Computed values

Q: What does r²SCAN+rVV10 with HSE06 band edges give for Be on Al's site in wurtzite AlSb (P63mc) (in the growth that favours it most)?
A: The formation energy (charge 0, Fermi level at VBM) is 0.73 eV and the formation energy (charge -1, Fermi level at VBM) is 0.79 eV.

Task: estimate the r²SCAN with HSE06 band edges result for a Ge vacancy (VGe) in GeO16Sn7 (Immm) (under the most favorable growth conditions for the defect).
Answer: formation energy (charge +4, Fermi level at VBM) 6.05 eV, formation energy (charge +3, Fermi level at VBM) 6.22 eV, formation energy (charge +1, Fermi level at VBM) 7.42 eV, formation energy (charge 0, Fermi level at VBM) 8.67 eV, formation energy (charge -1, Fermi level at VBM) 10.77 eV and formation energy (charge -3, Fermi level at VBM) 14.54 eV

Q: What does r²SCAN+rVV10 with HSE06 band edges give for the Cd self-interstitial (Cd_i) in CdHgTe2 (P-4m2) (under the most favorable growth conditions for the defect) (remark: further charges may be stable)?
A: The formation energy (charge +2, Fermi level at VBM) is 0.07 eV, the formation energy (charge +1, Fermi level at VBM) is 0.78 eV and the formation energy (charge 0, Fermi level at VBM) is 1.50 eV.

Task: estimate the r²SCAN with HSE06 band edges result for Sr on Ag's site in AgInS2 (R-3m) (in the growth that favours it most).
Answer: formation energy (charge +1, Fermi level at VBM) -0.42 eV and formation energy (charge 0, Fermi level at VBM) 0.48 eV

Q: What does r²SCAN with HSE06 band edges give for an Ag vacancy (VAg) in α-AgGaO2 (at the chemical potentials of the host's decomposition phases)?
A: The formation energy (charge 0, Fermi level at VBM) is 2.15 eV and the formation energy (charge -1, Fermi level at VBM) is 2.24 eV.

Q: What does r²SCAN with HSE06 band edges give for O vacancy in LiC2O2 (C2/m) (site 4h at 0 0.26 0.5, in the growth that favours it most)?
A: The formation energy (charge 0, Fermi level at VBM) is 2.43 eV.

Task: estimate the r²SCAN with HSE06 band edges result for N at the O position (NO) in Ca2Ge7O16 (P-4b2) (Wyckoff position 8i (0.07, 0.86, 0.34), at the chemical potential limit that most favours the defect).
Answer: formation energy (charge +3, Fermi level at VBM) -1.42 eV, formation energy (charge +2, Fermi level at VBM) 0.21 eV, formation energy (charge 0, Fermi level at VBM) 2.79 eV and formation energy (charge -1, Fermi level at VBM) 5.41 eV

Q: What does r²SCAN+rVV10 with HSE06 band edges give for In at the Sn position (InSn) in SrSn2Cl6·5H2O (C2/c) (at the chemical potentials of the host's decomposition phases)?
A: The formation energy (charge +1, Fermi level at VBM) is -1.06 eV, the formation energy (charge 0, Fermi level at VBM) is 1.32 eV and the formation energy (charge -1, Fermi level at VBM) is 3.24 eV.